Simulation summary

| Formula | Method | Remark | Reaction energy at infinite separation of the adsorbed species [eV] |
|---|---|---|---|
| the reaction CH3C(C)CHC(CH3)CH2O* + O* → CH3C(C)CHC(CH3)CHO* + OH* on Ru(10-11) | optB88-vdW//rev-vdW-DF2 | not checked against measurements | -0.12 |